Computed values

1. N adatoms on the Si-terminated (011) surface of MnP-type RhSi (axes b < a < c), 1.58 nm² cell: rev-vdW-DF2 (remark: the surface itself rearranges; at best metastable in rev-vdW-DF2; lies above a mixture of thinner and denser layers in rev-vdW-DF2) φ (coverage 7.6 nm⁻²) 5.46 eV, average Bader charge per adsorbate at a coverage of 7.6 nm⁻² -1.76 e
2. amorphous In-Ga oxide (In:Ga = 3:1), Ga atom (neighbours O at 1.84, 1.84, 1.90 and 1.93 Å; nearest metal In at 3.03 Å), defect-free, quenched sample 3: r2SCAN (remark: not checked against measurements; a learned potential made the glass) initial-state contribution to the Ga 1s binding energy shift from the average over Ga atoms in the defect-free film 0.29 eV